Task: estimate the DFT-HSE06 result for La₂Sc₃GaN₆ (lanthanum scandium gallium nitride) (No. 6).
Answer: volume 13.3 A^3/atom